Computed values

With r²SCAN+U, we obtain for the (241) surface of Gd2MoO6 (space group C2/c) a surface energy of 0.97 J/m2.
Calculations on natisite-type Li2VSiO5 with r2SCAN meta-GGA yield a net spin moment of 0.00 μ_B/atom.
With r2SCAN meta-GGA, we obtain for ThNi2 (space group P6/mmm) a square root of the Fermi-surface average of v_F² of 3.66 10⁵ m/s, an unscreened plasma frequency along a of 4.53 eV, a plasma energy along the b direction of 4.53 eV and a c-axis plasma energy ħω_p of 4.79 eV.
Calculations on a (1 0 0)-oriented τ-boride Co21Al2B6 surface with r2SCAN meta-GGA yield a surface energy of 2.55 J/m2.
With r2SCAN meta-GGA, we obtain for a (0 0 1)-oriented Fe3CoAl4 surface (space group P4/mmm) a surface energy of 2.66 J/m2.
Calculations on kesterite-type Cu2ZnGeTe4 with HSE06+D3 yield a formation enthalpy of -0.22 eV/atom.
Calculations on Pd2ZnSi (space group P21) with r2SCAN meta-GGA yield a net spin moment of 0.00 μ_B/atom.
Calculations on In5As3Se3 (space group Cm) (carriers: holes) with HSE06 with spin-orbit coupling where it matters, averaged at 300 K, over all directions yield an average hole effective mass (HSE06) of 0.39 mₑ.
With r²SCAN+rVV10, we obtain for Sr3LaZnRuO8 (space group Amm2) (remark: the magnetic order is undecided) a net spin moment of 0.00 μ_B/atom.
Calculations on LaSiO (space group P4/nmm) with r2SCAN meta-GGA yield a net spin moment of 0.00 μ_B/atom.
With r²SCAN+rVV10, we obtain for In7AlP8 (space group F-43m) a shear modulus of 35 GPa and an E of 92 GPa.
With r2SCAN meta-GGA, we obtain for a (11-20)-oriented SrAcIn surface (space group P6_3/mmc) a surface energy of 0.75 J/m2.